| crystal | symmetry | functional | ΔE$_f$ [eV atom⁻¹] |
|---|---|---|---|
| zirconium nickel antimonide Zr$_5$NiSb$_3$ | P6$_3$/mcm | r²SCAN | -0.79 |
| cesium dysprosium silver telluride CsDy$_2$Ag$_3$Te$_5$ | Cmcm | r2SCAN+rVV10 | -1.04 |
| intermetallic Ba$_2$Au$_3$Pb$_5$ | Ibam | r²SCAN | -0.51 |
| intermetallic Na$_2$Ag$_2$Zn$_{15}$ | R-3m | r²SCAN | -0.07 |
| WMo | Fd-3m | r²SCAN | 0.00 |
| AuAlSe2 | P42/m | r2SCAN+rVV10 | -0.58 |
| AgC$_4$N$_3$ | Ima2 | HSE06+D3 | 0.55 |
| intermetallic Zr$_4$MoNi | F-43m | r²SCAN | -0.19 |
| calcium gallium arsenide Ca$_5$Ga$_2$As$_6$ | Pbam | HSE | -1.05 |
| SnHgCu2Te3S | Cm | r2SCAN+rVV10 | -0.20 |
| KLiTe2 | Pnma | r2SCAN+rVV10 | -0.94 |
| intermetallic Ru$_4$Rh$_5$ | I4/mmm | r²SCAN | 0.02 |
| LaMnGe2 | Cmcm | r²SCAN | -0.68 |
| intermetallic Ca$_2$Pd$_2$Al | C2/c | LDA | -0.80 |
| lithium copper aluminum oxide LiCuAl$_2$O$_4$ | I-4 | r²SCAN | -2.53 |
| AgSbSe3 | Pnma | r2SCAN+rVV10 | -0.09 |
| palladium thallium phosphide Pd$_3$Tl$_2$P | Cmcm | r²SCAN | -0.34 |
| intermetallic Au$_2$CdIn | Pm | r²SCAN | -0.23 |
| strontium indium nitride Sr$_4$In$_2$N | I4$_1$/amd | r2SCAN+rVV10 | -0.67 |
| strontium rhodium silicide SrRh$_2$Si$_9$ | C2/c | r²SCAN | -0.36 |
| ThPb3 | Pm-3m | r²SCAN | -0.32 |
| SiPN$_3$ | Cc | r2SCAN+rVV10 | -0.86 |
| Zr$_8$SnSi$_7$O$_{32}$ | I-4 | r²SCAN | -3.26 |
| CdAl$_4$P$_4$Se | R3m | r2SCAN+rVV10 | -0.70 |